Calculated properties

1. TiTa₂Nb₅ (space group I4/mmm): r²SCAN average volume per atom 17.9 Å^3/atom
2. Ni₅CuGa₄ (space group P4/mmm): r²SCAN average volume per atom 11.7 Å^3/atom
3. Ca₈Cr₃N₈ (space group C2/m): r²SCAN average volume per atom 16.1 Å^3/atom
4. La₄Sn₅Si₂ (space group P2/m): r²SCAN average volume per atom 28.1 Å^3/atom
5. SrCuSb (space group P63/mmc): r2SCAN+rVV10 average volume per atom 25.7 Å^3/atom
6. Li₃ScU₂Se₆ (space group C2/m): r²SCAN average volume per atom 23.3 Å^3/atom
7. RbZnScBr6 (space group P312): r2SCAN+rVV10 average volume per atom 33.4 Å^3/atom
8. IrB₂ (iridium diboride) (space group Pmmn): r²SCAN average volume per atom 9.5 Å^3/atom
9. Sc4Au3In (space group R-3m): r²SCAN average volume per atom 20.1 Å^3/atom
10. Zr4Cu2In5 (space group P2/m): r²SCAN average volume per atom 20.4 Å^3/atom
11. Na₂NpSnO₆ (space group P2₁/c): r2SCAN+U average volume per atom 12.7 Å^3/atom
12. RbBeScSe₃ (space group Cmcm): r2SCAN+rVV10 average volume per atom 24.8 Å^3/atom
13. Cr₂CoIr₉ (space group P4/mmm): r²SCAN average volume per atom 13.7 Å^3/atom
14. CaCu₃MnRu₃O₁₂ (space group R3̄): r2SCAN+U average volume per atom 10.2 Å^3/atom
15. Ti3NS3 (space group P21/m): r²SCAN average volume per atom 15.1 Å^3/atom
16. Sr2Pd3Sn4 (space group Fmmm): r²SCAN average volume per atom 24.1 Å^3/atom